Crystal, Space group, System, Method, Remark, Result, lab value
Mn2WTa3, -, "(101)-oriented slab, approximately 12 Å thick, {310} in cubic notation", HISS, doubtful: the result may owe much to the strain of another method's geometry, vacuum work function 4.2 eV, -
rock-salt ScN, -, "substitutional Mo on the Sc site (Mo_Sc), 1 of 16 replaced", PET-MAD-S 1.6 (machine-learned potential), -, ΔE_sub 3.8 eV, -
Al2IrO6, P42/mnm, "substitutional Zn on the Al site (Zn_Al), 1 of 8 replaced", PET-OMat-S (machine-learned potential), -, ΔE_sub 5.3 eV, -
TbNaS2, R-3m, -, DFT-r2SCAN, -, largest on-site spin moment 5.942 μB, -
HgZnMg2SSe3, Pm, -, DFT-r2SCAN, doubtful: it includes the strain energy of another functional's geometry, formation energy -1.0 eV per atom, -
cubic SnBaO3, Pm-3m, "substitutional Gd on the Ba site (Gd_Ba), 25% Gd-doped", TASK, doubtful, total spin moment ms of the cell 7.155 μB; largest on-site spin moment 6.766 μB, -
tetragonal Fe2B, -, -, DFT-PBEsol, -, net magnetic moment μ 1.1 μB per atom, "saturation moment per atom 1.27 μB (0 K, absolute saturation)"
SnPtS, Pca21, -, SevenNet-0 (machine-learned potential), -, wavenumber of the lowest-lying optical phonon at the Brillouin zone centre (negative if imaginary) 57.35 1/cm, -
BiSF, P63mc, "neutral S interstitial, 24-atom cell, from the pure elements", SCAN+rVV10, doubtful: it includes the strain energy of another functional's geometry, formation enthalpy 0.6 eV, -
(010)-oriented Gd2B3C2 surface, Cmmm, d_slab = 13.6 Å, MACE-MPA-0 (machine-learned potential), -, γ_surf 2.9 J m-2, -
SrKBr3, R-3, "substitutional Se on the Br site (Se_Br), 4.17% Se-doped", DFT-r2SCAN, -, total spin moment ms of the cell 1 μB; largest on-site spin moment 0.767 μB, -
Ta2Te8ICl, P1, -, DFT (LDA), doubtful: it includes the strain energy of another functional's geometry, formation energy -0.4 eV per atom, -